DFT results

| Formula | Symmetry | Theory | Remark | Energy of formation [eV/atom] |
|---|---|---|---|---|
| SrCa$_3$Rh$_4$Sn$_4$ | I4mm | MS0 | doubtful: it includes the strain energy of another functional's geometry | -0.70 |
| ZrCu$_2$SiGe | Cmcm | r²SCAN | - | -0.41 |